First-principles data

Cu72AuSi23 (No. 187) was studied in r2SCAN, where its atomic volume equals 12 Å³/atom. Within r2SCAN, CsBO2 (R-3c) is found to have a computed energy band gap of 4.4 eV. Rb2GeTe5 (I4/mcm) was studied in r2SCAN, where its E_f equals -0.6 eV atom⁻¹. Within r2SCAN, CrRh2Te4 (No. 12) is found to have a rigidity modulus of 35 GPa and a Young's modulus of 90 GPa.